r2SCAN+rVV10 gives perovskite-type SrTiO3 in which scandium replaces 1 of the titanium atoms and fluorine replaces 1 of the oxygen atoms in 8 formula units (lowest-energy config. found, stress = 0, SG Cm, pseudocubic a ≤ b ≤ c) (remark: this method missed its lab check; the cell is polar, so this may be a frozen ferroelectric's response; omits the quantum motion that keeps real SrTiO3 non-polar) a relative contribution of the soft mode to the lattice dielectric constant along c of 0.13.